[perturbation theory (r2SCAN)] tetragonal SnZn2As2I2 (space group P-4m2, #115), temperature: 600, bands: hse06, carriers: electrons, doping: 19: electronic permittivity, as AMSET was given it = 7.2
[HISS] h-BN-type MgO: calculated band gap by HISS = 6.05 eV, calculated excess of the least direct gap over the band gap by HISS = 0.00 eV [measured: MgO (NaCl type, Fm-3m): band gap 8.0 eV]